compound & system & theory & remark & shortest Ta–N interatomic distance involving the solute [Å] & shortest Ta–Ru interatomic distance involving the solute [Å] & Q$_{Bader}$(Ta solute) [e] & Hirshfeld magnetic moment on the Ta solute atom [μB] & V$_{Vor}$(Ta solute) [Å3] \\
\hline
interfacial Ta at coincident Ru(0001)/TaN(0001) (WC type, N-terminated) & most stable site, one solute atom per 1.01 nm², matched at 16:13 surface cells, rotated by 13.9°, TaN strained by 2.2% and 2.2% & r2SCAN meta-GGA & an idealized interface, with no sites tried inside the TaN & 2.07 & 2.65 & 1.81 & 0.00 & 12.6 \\